Calculated properties

Compound; Symmetry; System; Functional; Mean distance to the nearest neighbour [Å]; Distance between the film's outermost nuclei [Å]; Shortest distance between two atoms [Å]
HfRuFeGa; F-43m, cubic; (1 1 0)-oriented surface, 8.6 Å thick; r²SCAN; 2.587; 6.668; 2.545